Computed values

Within RPBE, magnesium hafnium nitride (Mg2HfN2) (space group P-3m1) (compare: mixture) is found to have a volume in RPBE of 13.96 Å³ per atom and a formation energy in RPBE of -0.909 eV per atom.